{"formula": "B20 NiSi", "sg": "P213", "case": "+1.2% uniaxial strain along [111]", "experiment": "unstrained NiSi (B31 (MnP type), Pnma): density 5.86 g/cm³", "xc": "DFT-PBEsol", "cell length a [Å]": 4.475, "theoretical density [g/cm^3]": 6.433, "average nearest-neighbor distance [Å]": 2.345, "minimum distance from Si to its nearest neighbors [Å]": 2.339, "largest Si–ligand distance in the first coordination shell [Å]": 2.432, "average strain perpendicular to the loading direction [%]": -0.394}
{"formula": "rhombohedral tungsten(IV) sulfide", "experiment": "WS2 (P63/mmc): bulk modulus 61 GPa", "xc": "PBE+D3(BJ)", "B0 [GPa]": 66}